Calculated properties

Formula; Symmetry; System; Functional; Remark; Result
Mo-substituted Zn2SnO4 (P4122) (6.25% Sn-site substitution, [Mo] = 7.7×10²⁰ cm⁻³); -; periodic array of neutral dopants, at the undoped r2SCAN lattice, site symmetry 2; r²SCAN; not checked against measurements; "average Mo nearest-neighbor distance 2.051 angstrom; minimum nearest-neighbour distance of Mo 1.972 angstrom; longest first-neighbour distance around the molybdenum atom 2.100 angstrom; displacement Δr of Mo relative to the host lattice site 0.01 angstrom; net magnetic moment per dopant 2 Bohr magnetons; mean radius R1 of the replaced atom's first coordination shell in the dopant-free host 2.076 angstrom"
one adsorbed silver atom at a step with a triangular microfacet (B type) on the (0001) surface of zirconium; -; -; transition-state theory on RPBE with PBEsol's prefactor; "the same calculation in r2SCAN+rVV10 missed its lab check on barriers; the program warned about an electronic state; the slab's magnetism may be an artefact"; "hopping rate per path for step descent at 25 °C 3000 s⁻¹; hopping rate per path for step descent at 100 °C 170000 s⁻¹; hopping rate per path for step descent at 250 °C 1.7e+07 s⁻¹; hopping rate per path for step descent at 400 °C 2.1e+08 s⁻¹"
gas-phase dissociation SeCl(NHtBu)⁺ → SeCl⁺ + NHtBu; -; -; ωB97M-V//ωB97X-D3(BJ); "not checked against measurements; the ion is at best metastable"; dissociation energy (T = 0 K) 3.75 eV
4H-SiC; P63mc; Ti on Si's site next to interstitial F, 4H polytype, charge 0, spin 1/2, on the quasi-cubic site of Si, about Cs symmetry, nucleus: C with 4 Si at 1.86 to 1.89 Å, 3.86 Å from the atom with the most spin, mean of 2 alike; r2SCAN on HSE06 geometries; "this charge is never the stable one; in a test radical the isotropic part was over 25% off the all-electron value"; "isotropic ¹³C hyperfine coupling constant 20.0 MHz; dipolar ¹³C hyperfine coupling constant T (A∥ = a_iso + 2T) 0.79 MHz"
monoclinic gallium oxide; -; Sn–C defect pair (Sn_Ga–C_O), charge -1, on the O site with 4 Ga at 1.87 to 2.07 Å and the Ga site with 6 O at 1.94 to 2.07 Å, atom: Sn with 1 C at 2.06 Å and 5 O at 2.06 to 2.21 Å, part of the defect; r²SCAN; -; QTAIM atomic charge of Sn in the ground state 2.30 e
scandium-doped wurtzite ZnO (8.33% of the cation sites) with 4.17% compensating cation vacancies; -; no applied stress, one SQS realization with cell contents Zn42Sc4O48; LDA; the same calculation in r2SCAN+rVV10 missed its lab check; "optical dielectric constant normal to the c-axis 4.57; εzz^∞ (z ∥ c) 4.63"
ZB gallium arsenide; -; S–Be defect pair (S_As–Be_Ga), ground-state configuration in each charge state; r²SCAN; -; "Ω_rel at q = 0 -16.2 Å³; dE_f/dε for biaxial strain in the (001) plane, tension positive, q = 0 84 meV/%; dE_f/dε (uniaxial stress ∥ [110], tensile ε > 0, q = 0) 41 meV/%"
gas-phase exchange SiH2I2 + Si(CH3)3(N(CH3)2) = SiH2IN(CH3)2 + SiI(CH3)3; -; -; transition-state theory with Eckart tunneling on ωB97M-V//ωB97X-D3(BJ); not checked against measurements; "log10 P_rxn (per collision, T = 100 °C, high-pressure limit) -20.5; log10 P_rxn (per collision, T = 200 °C, high-pressure limit) -17.8; log10 P_rxn (per collision, T = 300 °C, high-pressure limit) -16.0; log10 P_rxn (per collision, T = 400 °C, high-pressure limit) -14.8"
gas-phase dissociative ionization e⁻ + TiF3(NMe2) → TiF3 + NMe2⁺ (rearranged) + 2 e⁻; -; -; PBE0-D3(BJ)//ωB97X-D3(BJ); not checked against measurements; 0 K thermochemical threshold energy 8.96 eV
bixbyite indium oxide; Ia-3, No. 206; substitutional Co on the In site (Co_In), In site, CN = 6 (O), d_avg = 2.18 Å, M = 4 μB (q = 0), 3 μB (q = -1); r²SCAN; "the spin is unsure; a lower electronic state was found; the carrier changes its orbital on the way; a real capture probably passes through an excited state; one charge would lose its carrier to a band; the host also self-traps holes; from an extrapolated curve; such barriers missed their lab check, and real ones can be far lower"; "classical hole-capture energy barrier from the crossing of the configuration-coordinate curves, initial charge -1 0.39 eV; hole capture barrier from Marcus theory (initial charge state -1) 0.45 eV"
hydroxylated anatase TiO2(001), with 4.7 terminal OH per nm²; -; "surface O atom (bonded to Ti, and to Ti of the adsorbate; accepting an H bond from O; level with the adsorbate-free surface's top heavy atom; one of 2 alike) beside the adsorbed product of the step O-H* + O-Ti(C5Me5)(OMe)2* → (O)2Ti(C5Me5)(OMe)* + MeOH (earlier: Ti(C5Me5)(OMe)3 binds at O-H and loses OMe as MeOH), coverage 0.78 per nm²"; r2SCAN ΔSCF on r2SCAN+rVV10 geometries; "its lab check passed, but had no case like this; the real surface's full reconstruction is left out; the product may have lower forms"; "EB(O 1s) (adsorbate-free surface E_vac = 0, calibrated to one experimental line) 535.68 eV; EB(O 1s) − EB(substrate O 1s) 0.03 eV; O 1s initial-state shift vs. the substrate line -0.18 eV; O 1s core-level shift from the substrate line (final-state part only) 0.21 eV"
amorphous In-Zn mixed oxide with a molar In-to-Zn ratio of 1:1; -; "O atom (bonded to 1 In and 3 Zn; 2.99 Å from the defect) at an O vacancy holding one H (charge +1; as H on metal; the missing O was bonded to 1 In and 2 Zn; nearest metals Zn at 1.7 Å, Zn at 1.9 Å, In at 2.2 Å, Zn at 3.3 Å and Zn at 3.5 Å)"; HSE06 on r2SCAN geometries; "such values missed their lab check; a learned potential made the glass"; ¹⁷O quadrupolar coupling constant C_Q -2.18 MHz
amorphous multicomponent oxide with In, Ga and Zn cations in a mole ratio of 3:2:1; -; "Zn atom (bonded to 5 O; 2.48 Å from the defect) at an O vacancy (charge 0; the missing O was bonded to 1 In, 2 Ga and 1 Zn; nearest metals Ga at 1.8 Å, In at 1.8 Å, Zn at 2.5 Å, Ga at 2.5 Å and Ga at 3.5 Å)"; HSE06 on r2SCAN geometries; "such values missed their lab check; a learned potential made the glass"; ⁶⁷Zn C_Q 26.5 MHz
bare α-quartz SiO2(0001), closed by siloxane bridges; -; "band of the antisymmetric C-H stretch of CH3 bonded to N (the lower in wavenumber of 2 such; 2 modes per cell) at the reacting site after the step SiMe3(NMe2) → SiMe3* + NMe2*, 1.4 nm² cell"; rev-vdW-DF2; "not checked against measurements; the product may have lower forms"; per-cell infrared absorption intensity for light polarized normal to the surface 17 km/mol
amorphous multicomponent oxide with In, Ga and Zn cations in a mole ratio of 4:1:1; -; "In atom (bonded to 5 O; to 6 O without the defect; 2.37 Å from the defect) at an O vacancy (charge +2; the missing O was bonded to 3 In; nearest metals In at 2.3 Å, In at 2.4 Å, In at 2.8 Å, In at 3.6 Å and In at 3.6 Å)"; r²SCAN; "not checked against measurements; a learned potential made the glass; includes a lasting rearrangement of the glass; without the cell's charged background, about 0.2 eV higher per unit of positive charge; with the core hole its sign may differ"; "ΔEB(In 1s, initial state) with respect to the pristine-film In average 0.01 eV; initial-state chemical shift of the In 1s XPS binding energy from the same atom's defect-free value 0.57 eV"
reaction MoHCp(CO)3* + O* → MoH(CO)3* + cyclo[CH(O)CHCHCHCH]* on Mo(110) precovered with 11.4 O per nm²; -; A = 1.75 nm²; harmonic transition-state theory on optB88-vdW//rev-vdW-DF2; "the same calculation in rev-vdW-DF2 missed its lab check on clean surfaces' barriers; a bond is so stretched that an adsorbate may be little more than its pieces; it may split as it lands; the layer rearranges into a lower form than its reference; the layer has a lower arrangement that the search missed; the barrier may be far too high, as the path may not begin at the reactant's lowest pose; only an estimate, as no saddle converged; may be too fast, as any rise to the separated fragments isn't counted"; "log10 of the forward rate coefficient in s⁻¹ per surface site at 200 °C, for unit coverages of the reactants -21.1; log10 of the forward rate coefficient in s⁻¹ per surface site at 300 °C, for unit coverages of the reactants -14.8; log10 of the forward rate coefficient in s⁻¹ per surface site at 400 °C, for unit coverages of the reactants -10.3"